First-principles data

| Formula | Symmetry | Case | Method | Remark | Result |
|---|---|---|---|---|---|
| Ba₂Mg₁₇(101̄1) surface | No. 166 | top layer Mg, then BaMg₂ and, on the other side, top layer BaMg₂, then 2 Mg | r²SCAN | - | mean specific surface energy 0.66 J/m²; azimuthally averaged mean surface stress (tensile > 0) 0.1 N/m |
| Y₃Si₅(130) surface | No. 43 | top layer Si, then Y₆Si₈ | r²SCAN | - | surface formation energy 1.42 J/m² |
| Al2MoO6 | P42/mnm | - | r²SCAN with HSE06 band edges | only lower bounds | p-type doping limit above the VBM 1.46 eV; n-type pinning energy below the conduction band minimum -0.57 eV |
| SrSiS3 | C2/m | (001) surface, ending in SrS3 over 2 Si | r²SCAN | - | surface formation energy 0.24 J/m² |
| V₅Ge₃ | No. 140 | phosphorus dissolved at low concentration | r²SCAN | it replaces Ge; with a chemical potential of -0.61 eV for the replaced atom | solution energy E_sol (elemental solute reference) -1.74 eV |
| Ti2CO | R3m | (10-11) surface, ending in Ti over O and, on the other side, ending in Ti over C | r²SCAN | - | mean specific surface energy 2.43 J/m²; azimuthally averaged mean surface stress (tensile > 0) 1.5 N/m |
| Ca3Si2O7 | Ima2 | neutral O vacancy, site 8c at 0.04 0.68 0.67, O-rich | r²SCAN | - | E_f (unrelaxed) 6.16 eV; ΔM_net 0.0 μB |
| BN | No. 216 | defect pair of the nitrogen vacancy and oxygen replacing nitrogen (V_N–O_N) | HSE06 | O_N–v_N can rearrange into a lower defect; shallow levels aren't counted | highest thermodynamically stable charge state 2 e; minimum stable defect charge q 0 e |
| CuTiPSe₅ | No. 2 | niobium replacing titanium (Nb_Ti), crystallographic site 2i, (x, y, z) = (0.23, 0.5, 0.5) | DD-RSH-CAM | - | (+1/0) defect level above the top of the valence band 0.06 eV; (+1/0) defect level below the bottom of the conduction band 1.09 eV |
| As4Se2S3 | C2/c | (11-1) surface, ending in Se over As, from the bulk band edges | r²SCAN+rVV10 | - | ionization energy 5.30 eV |
| Ruddlesden-Popper K₃Cu₂F₇(101) surface | - | top layer K, then F, K and F and, on the other side, top layer F, then K and F | r²SCAN | - | mean specific surface energy 0.51 J/m²; azimuthally averaged mean surface stress (tensile > 0) 0.4 N/m |
| Zr₀.₈₇₅Ce₀.₁₂₅O₂ | No. 14 | substitutionally disordered alloy | r²SCAN | - | mean nearest-neighbour Zr–O distance 2.17 Å; mean nearest-neighbour Ce–O distance 2.28 Å |